When an isolated slab with 6 metal-atom layers built from bulk ferroelectric Pca21 Hf₀.₅Zr₀.₅O₂ in the (001) orientation (polar axis c, Hf and Zr in alternate planes, 1×2 cell, with 2 × (OH⁻ added on the positive face and H⁺ added on the negative face), doped with 1 Sr for Hf and 1 O vacancy per 53 Å² cell, dopants in the outermost cation layer at the polarization's positive face) is calculated with one-shot HSE06 on r2SCAN+rVV10 orbitals and geometries (remark: the same calculation in r2SCAN+rVV10 missed its lab check; includes a lasting rearrangement of the host; the doped film is only metastable with the dopants in the middle), the segregation energy from the film's middle (negative if favorable) is -1.131 eV per Sr.
We ran DFT-HSE06 on wurtzite Al0.75Sc0.25N with Ga on 8.33% of the cation sites (stress-free, one quasi-random Al32Sc12Ga4N48 cell, single domain) (remark: not checked against measurements) and found that its elastic tensor component C11 is 330 GPa, its elastic tensor component C12 is 147 GPa, its elastic tensor component C13 is 128 GPa, its elastic tensor component C33 is 254 GPa and its elastic tensor component C44 is 105 GPa.
We ran ωB97M-V//ωB97X-D3(BJ) on the gas-phase dissociative electron attachment e⁻ + Zr(NH2)2(NMe2)2 → Zr(NH2)(NMe2)2⁻ + NH2 (remark: not checked against measurements) and found that its thermochemical onset at 0 K is 4.20 eV.
We ran transition-state theory on optB88-vdW//r2SCAN+rVV10 on bis(dimethylamino)dimethylsilane adsorbed on bare (110) face of molybdenum (at a gas pressure of 10 Pa, in a 1.12 nm² simulation cell) (remark: not checked against measurements; crowded by its periodic images) and found that its log10(θ) at adsorption-desorption equilibrium for the intact molecule, 250 °C, reactions ignored is -2.8.